surface reaction Rh(CH2CHCH2)(CO)2* → Rh(CH2CHCH2)(CO)* + CO* on the (011) face of MnP-type RhSi (lattice axes ordered b < a < c) with Si termination and 12.6 preadsorbed Si per nm², slab area 1.58 × 10⁻¹⁴ cm² per cell
functional: r2SCAN+rVV10//rev-vdW-DF2
remark: the same calculation in rev-vdW-DF2 missed its lab check on clean surfaces' barriers; the barrier may be too high, as the path starts above the reactants' lowest state; the search may have missed a lower arrangement of the layer
energy of the transition state relative to the gas-phase reactant: -1.29 eV

wurtzite AlN [P63mc], Sc on Al's site next to interstitial N, charge +2, spin 1/2, about Cs symmetry, nucleus: Al with 4 N at 1.86 to 1.92 Å, 3.37 Å from the atom with the most spin, mean of 2 alike
functional: DFT-HSE06
quadrupole coupling eQVzz/h of ²⁷Al: 4.33 MHz
field-gradient asymmetry η: 0.57
net spin on the atom (in its Voronoi cell): 0.001 electrons

IM3 for H₂O attack on the Si-O bond of Si(OH)2F-OSiH3 (SiO2 cluster model) in aqueous solution, 4 further explicit waters, in pure water, associative path; at this point: adduct
functional: B3LYP-D4/C-PCM
Si-O distance (bond to the leaving group): 1.884 Å

a-In–Ga–Zn–O with cation ratio In:Ga:Zn = 1:1:4, O atom (neighbours Ga at 1.85 Å (which has 4 O), Zn at 1.91 Å (4 O), In at 2.11 Å (5 O)), pristine structure from quench run 5, 1 eV line broadening, absolute energy scale set by the measured peak of ZnO
functional: r2SCAN with half a core hole
remark: such values missed their lab check; a learned potential made the glass
onset of the O K-edge absorption (where the cross-section reaches 0.25 Mb): 531.80 eV
centroid of the O K-edge absorption (over 528 to 548 eV): 539.00 eV
peak energy of the O K-edge absorption (1st of 3 peaks): 537.1 eV
peak energy of the O K-edge absorption (2nd of 3 peaks): 539.3 eV
peak energy of the O K-edge absorption (3rd of 3 peaks): 544.4 eV

Mo((CH3)3CN)2(N(CH3)2)2* → Mo((CH3)3CN)(N(CH3)2)2* + (CH3)3CN* step on Mo(110) with a preadsorbed CO layer of 9.1 nm⁻², slab area 1.75 × 10⁻¹⁴ cm² per cell
functional: rev-vdW-DF2
remark: this method missed its lab check on clean surfaces' barriers; the barrier may be far too high, as the path may not begin at the reactant's lowest pose; the layer rearranges into a higher form than its reference, and a lower one may exist; only an estimate, as no saddle converged
activation barrier from the adsorbed reactant: 3.16 eV
energy of the transition state relative to the gas-phase reactant: 1.93 eV

cubic boron nitride, W interstitial defect, defect charge q = 0, n_def = 1 × 10^20 cm^-3, T = 300 K, RTA solution
functional: HSE06 (partly with r2SCAN force constants) + T-matrix and Boltzmann transport
remark: the same calculation in r2SCAN missed its lab check; from a small supercell, whose images affect the defect strongly
phonon frequency (below which 50% of the heat is carried): 11 THz
phonon mean free path (below which 50% of the heat is carried): 35 nm

a-In–Ga–Zn–O with cation ratio In:Ga:Zn = 5:1:3, In atom (neighbours O at 2.07, 2.13, 2.14, 2.16 and 2.26 Å; nearest metal Zn at 3.09 Å; 3.61 Å from the defect) at interstitial H (charge +1; as a hydroxyl; nearest metals In at 2.5 Å, In at 2.6 Å, Zn at 2.6 Å, In at 2.7 Å and Zn at 2.7 Å)
functional: HSE06 ΔSCF on r2SCAN geometries
remark: not checked against measurements; a learned potential made the glass; without the cell's charged background, about 0.2 eV higher per unit of positive charge
core-level In 3d binding-energy shift (relative to its element's mean in the defect-free film): 0.22 eV

amorphous In-Ga-Zn oxide (In:Ga:Zn = 3:1:2), metal with a share of the trapped electrons at interstitial H (charge -1; with two electrons trapped on metals)
functional: LAK on r2SCAN geometries
remark: such values missed their lab check; a learned potential made the glass; most sites may ionize in a larger cell; some sites include a lasting rearrangement of the glass; most sites are probably less stable than at charge +1
size of the quadrupole coupling C_Q of ⁷¹Ga (mean over 7 sites where that is Ga): 20.4 MHz
size of the quadrupole coupling C_Q of ⁷¹Ga (lowest of 7 sites where that is Ga): 11.5 MHz
size of the quadrupole coupling C_Q of ⁷¹Ga (highest of 7 sites where that is Ga): 30.0 MHz
scatter (1σ) of the size of the quadrupole coupling C_Q of ⁷¹Ga (over 7 sites where that is Ga): 6.9 MHz

polar o-Hf0.75Zr0.25O2 with 6.25% of the cations replaced by Mg and 3.12% of the O sites left vacant as compensation, no applied stress, random alloy modelled by one Hf23Zr7Mg2O62 SQS, single-domain, axis convention: 1 the longest axis, 3 parallel to P on the fluorite-referenced branch
functional: DFT-PBEsol
remark: not checked against measurements
piezoelectric constant e33: -0.82 C/m²
piezoelectric constant e31: -0.78 C/m²
piezoelectric constant e32: -1.06 C/m²
piezoelectric constant e15: -0.01 C/m²
piezoelectric constant e24: 0.68 C/m²

amorphous indium gallium oxide with an atomic In:Ga ratio of 1:1, In atom (bonded to 6 O at 2.05 to 2.44 Å), defect-free quenched configuration #6
functional: DFT-r2SCAN
remark: such values missed their lab check, which had only other elements; a learned potential made the glass
quadrupole coupling C_Q of ¹¹⁵In: 336 MHz
field-gradient asymmetry η: 0.72

amorphous In-Ga-Zn oxide (In:Ga:Zn = 3:2:1), In atom (bonded to 5 O and 1 H; to 6 O without the defect; 2.16 Å from the defect) at an O vacancy holding one H (charge +1; as H on metal; the missing O was bonded to 2 In and 1 Ga; nearest metals Ga at 1.8 Å, In at 2.2 Å, In at 2.3 Å, In at 3.6 Å and Ga at 3.7 Å)
functional: DFT-r2SCAN
remark: not checked against measurements; a learned potential made the glass; without the cell's charged background, about 0.2 eV higher per unit of positive charge; with the core hole its sign may differ
initial-state In 1s binding-energy shift (relative to its element's mean in the defect-free film): 0.71 eV
initial-state In 1s binding-energy shift (relative to the same atom without the defect): 0.61 eV

Ta [Im-3m], interstitial N, most stable site, N next to 6 Ta, N taken from N2 gas
functional: DFT-r2SCAN
remark: this method missed its lab check on heats of solution
solution energy (without zero-point energy): -2.94 eV
solution energy (with zero-point energy): -2.91 eV

zinc-blende GaAs [F-43m], O on As's site next to Sn on Ga's site, charge +1, spin 1/2, about C3v symmetry, nucleus: Ga with 4 As at 2.45 to 2.46 Å, 8.11 Å from the atom with the most spin, mean of 3 alike
functional: DFT-HSE06
remark: this charge is never the stable one
net spin on the atom (in its Voronoi cell): 0.005 electrons
net p spin on the atom (in its PAW sphere): 0.003 electrons
net d spin on the atom (in its PAW sphere): 0.001 electrons

fcc nickel, Mn–vacancy pair moving on the Ni sublattice, path: the lowest for long-range travel
functional: DFT-PBEsol
remark: a rival form or path lies close; the same calculation in RPBE missed its lab check
migration volume (positive if pressure raises the barrier): 1.6 Å³
slope of the migration barrier with tensile biaxial strain in the (111) plane (minimum over orientations): -34 meV/%
slope of the migration barrier with tensile biaxial strain in the (111) plane (maximum over orientations): -29 meV/%
slope of the migration barrier with tensile strain under uniaxial stress along [100] (minimum over orientations): -88 meV/%
slope of the migration barrier with tensile strain under uniaxial stress along [100] (maximum over orientations): 42 meV/%

an O vacancy near the interface of orthorhombic HfO2(100) on amorphous SiO2, 5.8 Å into the orthorhombic HfO2 from interface 1, at a site bonded to 3 Hf, Fermi level at the VBM of orthorhombic HfO2, against O2 molecules
functional: DFT-HSE06
remark: one site in one model; not checked against measurements
formation energy (charge +2): -1.19 eV
formation energy (charge +1): 2.48 eV
formation energy (charge 0): 6.58 eV
formation energy (charge -1): 11.90 eV
formation energy (charge -2): 17.23 eV

amorphous Si40O40N18C10H14 cell representing SiOCN with 11 at.% H, reaction Si-O + HBr → Si-Br + H-O of one molecule with one Si-O bond, for one representative 1.64 Å Si–O bond, attacked Si coordinated by 2 O and 2 C, leaving O by 2 Si, Si–O–Si angle 120°
functional: PBE0-D3(BJ) on r2SCAN+rVV10 geometries
remark: the same calculation in r2SCAN+rVV10 missed its lab check on reaction energies; the glass is a bond-switching model
reaction energy (from the free gas and the empty glass, negative if favourable): 1.64 eV

a-In–Ga–Zn–O with cation ratio In:Ga:Zn = 1:2:1, O atom (bonded to 1 In, 1 Ga and 1 Zn; 3.27 Å from the defect) at an O vacancy (charge 0; the missing O was bonded to 2 In and 1 Ga; nearest metals Zn at 1.5 Å, Ga at 1.8 Å, In at 2.2 Å, In at 2.4 Å and In at 3.7 Å)
functional: HSE06 on r2SCAN geometries
remark: such values missed their lab check; a learned potential made the glass
quadrupole coupling C_Q of ¹⁷O: 5.46 MHz

the gas-phase ion-pair formation e⁻ + LaH(OEt)2 → LaH(OEt)⁺ + OEt⁻ + e⁻
functional: PBE0-D3(BJ)//ωB97X-D3(BJ)
remark: not checked against measurements
thermochemical threshold energy at 0 K: 8.19 eV

Na/Sc co-doped zinc-blende ZnO (8.33% Na and 8.33% Sc, as fractions of cation sites), fully relaxed, single Zn40Na4Sc4O48 SQS
functional: DFT-r2SCAN
remark: not checked against measurements
energy relative to the wurtzite phase: 18.4 meV per formula unit

InGaZnO4 (amorphous, surface OH: 6.9 nm⁻²), band of the O-H stretch of hydrogen-bonded OH bonded to In and Zn (mixed with the O-H stretch of hydrogen-bonded OH bonded to two Zn; one mode per cell) at the reacting site before the step O-H* + O-SiH2(NEt2)* → (O)2SiH2* + HNEt2 (earlier: SiH2(NEt2)2 binds at O-H and loses NEt2 as HNEt2), computational cell 1.2 nm² in area
functional: r2SCAN+rVV10
remark: such values missed their lab check in r2SCAN+rVV10; one small patch, and a learned potential made the glass
harmonic wavenumber: 3650 cm-1
harmonic wavenumber with D in place of H: 2657 cm-1

tantalum nitride [No. 189], interstitial Ag (Ag_i) diffusion
functional: DFT-r2SCAN
remark: not checked against measurements
migration barrier (within the (001) plane): 2.96 eV
migration barrier (in all three dimensions): 3.00 eV
energy of the true interstitial above the lowest form, where it takes a host atom's site: 0.63 eV
migration barrier as a true interstitial, never resting on a host atom's site: 2.33 eV

a-In–Ga–Zn–O with cation ratio In:Ga:Zn = 1:4:1, O atom (bonded to 1 In and 2 Ga; 2.74 Å from the defect) at interstitial H (charge -1; as H on metal; nearest metals Ga at 1.7 Å, Ga at 1.8 Å, Ga at 2.7 Å, Ga at 2.9 Å and Zn at 3.2 Å)
functional: HSE06 on r2SCAN geometries
remark: such values missed their lab check; a learned potential made the glass; usually not the lowest form at this charge
quadrupole coupling C_Q of ¹⁷O: 5.85 MHz

α-cristobalite SiO2(101) slab with 4.9 single Si–OH groups per square nanometer of surface, reaction OH* + NH3 → NH2* + H2O (surface group's replacement), simulation box cross-sectional area: 1.63 nm2
functional: r2SCAN+rVV10
highest occupied level of the slab (after the step, with any gaseous product gone, relative to vacuum): -7.40 eV
lowest unoccupied level of the slab (after the step, with any gaseous product gone, relative to vacuum): -1.38 eV
change in the cell's outward dipole (after the step, with any gaseous product gone, from the surface before the step): 0.23 e Å

the reaction SiN(CH3)2* + H* → HN(CH3)2* + Si* on Si/Ti-terminated Ti5Si3(0001)
functional: RPBE//rev-vdW-DF2
remark: the program warned about an electronic state; the saddle is only one stage's, and another may be higher; a much lower path may exist; DFT didn't follow the whole path
activation barrier from the separately adsorbed reactants: 2.33 eV

wet chemical oxidation of the Cd-S bond in CdS (cluster model Cd(OH)(H2O)2-SH) by aqueous Br2, explicit solvation by 3 extra waters, 1 molar etchant, oxidation in more than one elementary step
functional: ωB97M-V/SMD//B3LYP-D4
remark: this method missed its lab check; includes the metal's uptake of water; the metal may hold too few waters
Gibbs energy of the reactant complex relative to the separated reactants (25 °C): 8.4 kJ/mol
Gibbs energy of the first intermediate relative to the separated reactants (with the bond whole and no new group other than water on the metal, 25 °C): -36.1 kJ/mol
Gibbs energy of the second transition state relative to the separated reactants (Br-Br breaks and 2 H transfers, 25 °C): -27.6 kJ/mol
Gibbs energy of the second intermediate relative to the separated reactants (with the bond whole and no new group other than water on the metal after the oxidant has split, 25 °C): -156.7 kJ/mol
Gibbs energy of the third transition state relative to the separated reactants (Cd-Br forms, 25 °C): -145.0 kJ/mol
Gibbs energy of the third intermediate relative to the separated reactants (with the bond whole and a new group other than water on the metal after the oxidant has split, 25 °C): -171.3 kJ/mol

α-alumina, substitutional Zn on the Al site neighboring substitutional Zn on the Al site, charge +1, spin 3/2, about C1 symmetry, nucleus: Zn with 6 O at 1.92 to 2.14 Å, part of the defect, 2.05 Å from the atom with the most spin
functional: DD-PBE0 on HSE06 geometries
remark: the ground state is unsure; the isotropic part lacks core polarization
isotropic ⁶⁷Zn hyperfine coupling a: -42.0 MHz
axial ⁶⁷Zn hyperfine coupling b (A∥ = a + 2b): 2.36 MHz

bare Co(0001), surface Co atom (bonded to 9 Co, and to C and W of the adsorbate; level with the adsorbate-free surface's top heavy atom) beside the adsorbed product of the step W(CO)5* → W(CO)4* + CO* (earlier: W(CO)6 dissociates at its bond to CO), coverage 1.19 per nm²
functional: r2SCAN ΔSCF on r2SCAN+rVV10 geometries
remark: its lab check passed, but had no case like this; the product may have lower forms; about the mean of a spin-split line
core-level Co 2p3/2 binding-energy shift (relative to the substrate's own line): 0.00 eV
initial-state part of the Co 2p3/2 shift (relative to the substrate's own line): -0.11 eV
final-state (screening) part of the Co 2p3/2 shift (relative to the substrate's own line): 0.11 eV

a-In–Ga–Zn–O with cation ratio In:Ga:Zn = 1:3:6, O atom (bonded to 2 Ga and 2 Zn; 2.83 Å from the defect) at interstitial H (charge -1; as H on metal; nearest metals Zn at 1.7 Å, Ga at 1.9 Å, Zn at 2.1 Å, Ga at 2.4 Å and Zn at 2.9 Å)
functional: HSE06 on r2SCAN geometries
remark: such values missed their lab check; a learned potential made the glass; usually not the lowest form at this charge
quadrupole coupling C_Q of ¹⁷O: -3.78 MHz

amorphous Ga2O3 (a-Ga2O3), Ga atom (neighbours O at 1.85, 1.88, 1.96, 2.01 and 2.17 Å; nearest metal Ga at 3.03 Å; 1.77 Å from the defect) at an O vacancy (charge +2; the missing O was bonded to 3 Ga; nearest metals Ga at 1.8 Å, Ga at 2.5 Å, Ga at 2.5 Å, Ga at 2.5 Å and Ga at 3.1 Å)
functional: HSE06 on r2SCAN geometries
remark: such values missed their lab check; a learned potential made the glass; includes a lasting rearrangement of the glass
quadrupole coupling C_Q of ⁷¹Ga: -18.0 MHz
field-gradient asymmetry η: 0.74

tungsten carbide [No. 187], In in solid solution, chemical-potential range limited by precipitation of the pure elements or by vacancies forming spontaneously, without other compounds as competing phases
functional: RPBE on r2SCAN geometries
remark: not checked against measurements
equilibrium activation energy of diffusion as an interstitial, from its most stable site (W-rich): 9.94 eV
equilibrium activation energy of diffusion as an interstitial, from its most stable site (C-rich): 10.35 eV

m-hafnium oxide, substitutional Y on the Hf site neighboring substitutional F on the O site, global-minimum configuration found for each charge state
functional: HSEsol
remark: not checked against measurements
relaxation volume (charge +1, Fermi level at the valence band top): 4.9 Å³
relaxation volume (charge +1, Fermi level at the conduction band bottom): 6.7 Å³

Zn4SeS3 [No. 215], Ag interstitial defect, alloy with ordered site occupancies
functional: DFT-HSE06
distance from the Ag atom to its nearest neighbour, Zn (charge +1): 2.60 Å
distance from the Ag atom to its nearest neighbour, Se (charge -1): 2.49 Å